Calculated properties

## cubic SrSnO<sub>3</sub>
GW (G0W0 from PBE) results
calculated band gap: 3.0 eV
lab value: SrSnO3 (Pnma): optical gap = 3.88 eV (298 K, direct allowed, undoped sample, UV-visible absorption)

## RuHfSr2O6 [No. 123]
WC results
calculated band gap: 0.0 eV

## Li4Pd3AuPb4 [C222]
GGA-PBE results
calculated band gap: 0.0 eV

## HfSnSe2S2, sheet
HSE results
calculated band gap: 0.3 eV

## Bi3AlO6 [R3], -1.5% biaxial strain in the (0001) plane
WC results
calculated band gap: 2.4 eV

## wurtzite BeTe, (0001)-plane biaxial strain: -3.6%
HSE06@PBE results
calculated band gap: 2.5 eV
lab value: unstrained BeTe (F-43m): band gap = 2.8 eV

## In<sub>2</sub>GaSb<sub>3</sub> [Cc, monoclinic]
revPBE results
calculated band gap: 0.0 eV

## CsKPb<sub>2</sub>Cl<sub>6</sub> [P4/mmm, tetragonal]
r²SCAN results
calculated band gap: 2.3 eV

## Ti<sub>3</sub>Hf<sub>2</sub>Zr<sub>3</sub>Si<sub>8</sub> [Pmm2, orthorhombic], same cell size and shape as Ti<sub>3</sub>Hf<sub>2</sub>Nb<sub>3</sub>Si<sub>8</sub>
GGA-PBEsol results
calculated band gap: 0.0 eV

## orthorhombic ZnSiN<sub>2</sub>, ε_[100] = +1%, uniaxial
HSE06@PBE results
calculated band gap: 4.8 eV

## SiO<sub>2</sub> [P6<sub>2</sub>22, hexagonal], (0001)-plane biaxial strain: +2.4%
PBE0@PBE results
calculated band gap: 8.0 eV
lab value: unstrained SiO2 (phase not stated): band gap = 9.0 eV (indirect)

## InPbTe [R-3m, rhombohedral], under 1.5 GPa pressure
rev-vdW-DF2 results
calculated band gap: 0.0 eV

## In<sub>2</sub>PSb [R3m, rhombohedral], under 2 GPa pressure
optB86b-vdW results
calculated band gap: 0.0 eV

## InGaNSb [P3m1, trigonal], under 1.5 GPa pressure
rev-vdW-DF2 results
calculated band gap: 0.0 eV

## YCu3S3 [R-3]
GGA-PBEsol results
calculated band gap: 1.2 eV
lab value: YCu3S3 (trigonal, P-3): band gap = 1.78 eV (conductivity)

## Mg<sub>3</sub>PAs [Pmm2, orthorhombic], (010)-plane biaxial strain: +3%
WC results
calculated band gap: 1.1 eV